Computed values

- BaVSi2O7 (space group No. 63), at 600 K: r2SCAN+U lattice thermal conductivity κ_L of an individual 100 nm crystallite along the a axis 3.3 W/(m K), phonon thermal conductivity in the b direction inside one 100 nm grain 1.5 W/(m K), intragrain lattice thermal conductivity along c for a grain size of 100 nm 3.5 W/(m K)
- Zn2MnWN4 (space group No. 121): r2SCAN and HSE06 largest squared electromechanical coupling factor for thickness-shear vibration 1.5 %, largest effective e_31 of a substrate-clamped film 0.50 C/m², maximum energy harvesting figure of merit 2.3 GPa
- Be(H2PO2)2 (beryllium hypophosphite) (space group No. 92): r2SCAN and r2SCAN+rVV10 refractive index n_⊥ for polarisation normal to c 1.575, n_c 1.557
- CuZnGaSe3 (space group No. 8): r2SCAN average electronic contribution to the dielectric constant 8.58
- ordered inverse spinel magnesium gallate (space group No. 91): r2SCAN rms displacement of Mg along c at 298 K 0.066 angstrom, 298 K rms displacement ⟨u_⊥c²⟩^(1/2) of magnesium atoms 0.065 angstrom, rms displacement of Ga along c at 298 K 0.058 angstrom, 298 K rms displacement ⟨u_⊥c²⟩^(1/2) of gallium atoms 0.058 angstrom, rms displacement of O along c at 298 K 0.065 angstrom, 298 K rms displacement ⟨u_⊥c²⟩^(1/2) of oxygen atoms 0.065 angstrom
- MnSeO3 (manganese selenite) (space group No. 14), at 300 K: r2SCAN+U lattice thermal conductivity κ_L of an individual 100 nm crystallite along the a axis 0.82 W/(m K), phonon thermal conductivity in the b direction inside one 100 nm grain 0.76 W/(m K), intragrain lattice thermal conductivity along c for a grain size of 100 nm 0.94 W/(m K)
- Ag2PbGeS4 (space group No. 40), electron carriers: HSE06+SOC 900 K Seebeck coefficient when doped to 1e+18 carriers per cubic centimeter -703 uV/K, 900 K Seebeck coefficient when doped to 1e+19 carriers per cubic centimeter -505 uV/K, 900 K Seebeck coefficient when doped to 1e+20 carriers per cubic centimeter -308 uV/K, 900 K Seebeck coefficient when doped to 1e+21 carriers per cubic centimeter -120 uV/K
- Bi4O3(BO3)2 (space group No. 14), at 300 K: r2SCAN phonon frequency below which 50% of the heat is carried 28 cm⁻¹, phonon frequency below which 90% of the heat is carried 244 cm⁻¹